Simulation summary

Q: What does r2SCAN+rVV10 give for BeIn2Br4 [P21/m]?
A: The occupation n_5s per In atom is 1.9, the occupied In 5s band center relative to the valence band maximum is -2.33 eV, the occupation n_5p per In atom is 0.8, the occupation n_4p per Br atom is 5.3 and the occupied Br 4p band center relative to the valence band maximum is -2.63 eV.

Q: What does DFT (r2SCAN) give for MnFe6Ga [P-6m2]?
A: The reflectance (λ = 450 nm) is 60 %, the reflectance (λ = 550 nm) is 61 %, the reflectance (λ = 633 nm) is 59 % and the reflectance (λ = 650 nm) is 58 %.

Task: estimate the DFT (r2SCAN) result for BaGdSi4N7 [P63mc].
Answer: average partial charge on barium by Bader partitioning 1.48 e, average partial charge on gadolinium by Bader partitioning 2.07 e, average partial charge on silicon by Bader partitioning 3.13 e and average partial charge on nitrogen by Bader partitioning -2.29 e

Q: What does DFT (r2SCAN) give for Ni5CuZn3 [P-62m]?
A: The ħω_p is 5.22 eV, the rms band velocity at the Fermi level is 4.33 ×10⁵ m/s, the ρλ is 8.55 ×10⁻¹⁶ Ω m², the smallest intraband plasma frequency is 4.89 eV, the largest intraband plasma frequency is 5.83 eV and the resistivity scaling figure of merit ρλ for the best axis is 6.37 ×10⁻¹⁶ Ω m².

Task: estimate the DFT (r2SCAN) result for Ba6Pt2AuN [R3].
Answer: average Bader volume per Ba atom 35.0 Å³, average Bader volume per Pt atom 44.6 Å³, average Bader volume per Au atom 46.2 Å³ and average Bader volume per N atom 21.7 Å³

Task: estimate the DFT (r2SCAN) result for Ba2HoO3Cl [P4/nmm].
Answer: energy separation between the two highest valence bands 0.00 eV

Q: What does DFT (r2SCAN) give for BaMgAg4Zn2 [R-3m]?
A: The volume is 22 Å^3/atom.

Task: estimate the r2SCAN+rVV10 shifted to the HSE06 gap result for Sr2LaPaAs4 [P2/m].
Answer: calculated onset–gap separation (E_onset − E_gap) 0.23 eV, E_onset (direct absorption, α = 10/μm) 1.42 eV, direct absorption coefficient at 589 nm 38 per μm and limiting efficiency of a 0.5-micrometre-thick solar cell based on the direct absorption spectrum 18.4 %

Task: estimate the DFT (r2SCAN) result for Ti4CSb2N [P-3m1].
Answer: shortest Ti–N distance 2.13 Å, shortest Ti–C distance 2.17 Å and shortest Ti–Sb distance 2.86 Å

Task: estimate the DFT (r2SCAN) result for Sr3PdZn3 [C2/m].
Answer: DOS at EF 0.61 per eV per atom

Task: estimate the DFT (r2SCAN) result for Zr9Co7In14 [Fm-3m] (remark: metallic, and in good metals electrons carry most of the heat).
Answer: B/G 1.94, P-wave velocity VP 4.73 km/s, transverse speed of sound 2.61 km/s, mean acoustic wave velocity 2.91 km/s, Debye characteristic temperature 322 K and amorphous limit of the lattice thermal conductivity 0.76 W/mK

Task: estimate the DFT (r2SCAN) result for K2MnCr2S6 [C2/m].
Answer: effective mass of electrons 2.50 m₀

Q: What does DFT (r2SCAN) give for Cs3Pb2CuF9 [C2/m]?
A: The net magnetic moment μ is 0.0 μ_B/atom.

Q: What does DFT (r2SCAN) give for Y4PtPSe2 [P2/m]?
A: The formation energy is -1.8 eV per atom.

Q: What does DFT (r2SCAN) give for Zr5TiPd4 [P4/mmm]?
A: The optical absorption per unit volume of a small spherical particle in water between 400 and 700 nm is 23 μm²/μm³ and the optical absorption per unit volume of a small spherical particle in water between 700 and 1350 nm is 4.2 μm²/μm³.

Task: estimate the DFT (r2SCAN) result for Cu4MnS4 [I-42m].
Answer: net magnetic moment μ 0.3 μ_B/atom

Q: What does DFT (r2SCAN) give for Sc3Mg3Pd2Au [P-62m] (remark: metallic, and in good metals electrons carry most of the heat)?
A: The B/G is 6.50, the P-wave velocity VP is 4.21 km/s, the transverse speed of sound is 1.50 km/s, the mean acoustic wave velocity is 1.71 km/s, the Debye characteristic temperature is 189 K and the amorphous limit of the lattice thermal conductivity is 0.55 W/mK.

Q: What does hybrid DFT (HSE06) give for LiTlCdTe2 [C2/m]?
A: The calculated energy gap is 2.0 eV.

Task: estimate the DFT (r2SCAN) result for FePd3Zn2 [P4/mmm].
Answer: average Bader volume per Fe atom 11.2 Å³, average Bader volume per Pd atom 16.6 Å³ and average Bader volume per Zn atom 11.2 Å³

Task: estimate the r2SCAN+rVV10 result for AuSnSbTe3 [P21/m].
Answer: average partial charge on gold by Bader partitioning -0.29 e, average partial charge on tin by Bader partitioning 0.73 e, average partial charge on antimony by Bader partitioning 0.63 e and average partial charge on tellurium by Bader partitioning -0.36 e

Task: estimate the DFT (r2SCAN) result for Ta6S [P-1].
Answer: PDOS(EF) of tantalum 5d orbitals per eV per atom of Ta 0.50 and PDOS(EF) of sulfur 3p orbitals per eV per atom of S 0.060

Q: What does DFT (r2SCAN) give for Rb2NaTlF6 [Fm-3m]?
A: The E_above_hull is 0.0 meV atom⁻¹, the E_coh is 3.67 eV per atom, the volumetric mass density is 5.01 g cm⁻³ and the energy of formation including the spin-orbit interaction is -2.662 eV per atom.

Task: estimate the r2SCAN+U result for Sr9Co2Mn5O21 [C2/c].
Answer: formation energy -2.6 eV per atom

Task: estimate the DFT (r2SCAN) result for V4Mn2Ga3C3 [C2/c].
Answer: net magnetic moment μ 0.4 μ_B/atom

Q: What does DFT (r2SCAN) give for Li2InAlF6 [Imm2]?
A: The occupation n_5s per In atom is 1.8, the occupied In 5s band center relative to the valence band maximum is -1.09 eV, the occupation n_5p per In atom is 0.4, the occupied In 5p band center relative to the valence band maximum is -4.20 eV, the occupation n_3p per Al atom is 0.5 and the occupied Al 3p band center relative to the valence band maximum is -5.24 eV.

Task: estimate the DFT (r2SCAN) result for MgPd2Zn2 [P4/mbm].
Answer: formation energy -0.5 eV per atom

Q: What does DFT (r2SCAN) give for V3S4 [P63/m]?
A: The 11 component of the elastic stiffness tensor in Voigt notation is 106 GPa, the 12 component of the elastic stiffness tensor in Voigt notation is 28.3 GPa, the 13 component of the elastic stiffness tensor in Voigt notation is 32.2 GPa, the 33 component of the elastic stiffness tensor in Voigt notation is 123 GPa and the 44 component of the elastic stiffness tensor in Voigt notation is 60.8 GPa.

Q: What does DFT (r2SCAN) give for YAgSe2 [P212121]?
A: The average partial charge on silver by Bader partitioning is 0.33 e, the average partial charge on yttrium by Bader partitioning is 1.97 e and the average partial charge on selenium by Bader partitioning is -1.15 e.

Task: estimate the r2SCAN+rVV10 result for C4H18B2P2 [P21/c].
Answer: effective mass of electrons 1.40 m₀

Task: estimate the r2SCAN+rVV10 result for Ti3Te5 [P-1].
Answer: Fermi-level DOS including spin-orbit effects 0.49 per eV per atom

Task: estimate the r2SCAN+rVV10 result for ThS3 [Cmcm].
Answer: electron effective mass along a 0.30 m₀, me* along c 6.5 m₀ and electron m* (∥ b) 33 m₀

Q: What does r2SCAN+rVV10 give for Rb2HI [R-3m]?
A: The energy separation between the two highest valence bands is 0.73 eV.